Computed values

Task: estimate the r2SCAN+D4+SOC result for CaAgSb (Pnma) (+0.5% biaxial strain in the (001) plane) (remark: doubtful: the gap is so narrow that the bands may be crossed or inverted).
Answer: calculated E_g (direct) 0.522 eV